Calculated properties

* Nb (niobium) (Im$\bar{3}$m, No. 229), K solute: r2SCAN meta-GGA (remark: this method missed its lab check on differences between solutes) equilibrium E$_{a}$ for diffusion via vacancies, from the ground-state site 2.66 eV
* W (tungsten) (Pm$\bar{3}$n, No. 223), Sb solute: PBEsol on r²SCAN geometries (remark: the same calculation in r2SCAN missed its lab check on differences between solutes) equilibrium E$_{a}$ for diffusion via vacancies, from the ground-state site 6.09 eV